Calculated properties

formula & symmetry & case & functional & remark & surface energy [J/m²] \\
\hline
FeCo₃Ge & Cmcm & (001) facet, 4.0 Å thick & PET-OMat-S (machine-learned potential) & - & 1.75 \\
HfPdNiAl & P-6m2 & (11-20) surface, 10.4 Å film & LDA & doubtful: it includes the strain energy of another functional's geometry & 2.19 \\
In2GaPSb2 & I-4m2 & (100) surface, 8.7 Å film & r2SCAN & - & 0.51 \\
Rh₂NiZn₃ & P3̄m1 & (101̄0) facet, 3.6 Å thick & MACE-MPA-0 (machine-learned potential) & - & 1.63 \\
V₃Mo & Cmcm & (001) facet, 6.4 Å thick & PBEsol & - & 2.85 \\
UReB₄ & Cmmm & (010) facet, 4.6 Å thick & r2SCAN & - & 2.84 \\
ScHf₄Zn₅ & P4/mmm & (110) facet, 6.9 Å thick & PET-OMat-S (machine-learned potential) & - & 1.54 \\
Ti₂Au₂C & R3̄m & (101̄1) facet, 5.2 Å thick & AM05 & doubtful: it includes the strain energy of another functional's geometry & 1.94 \\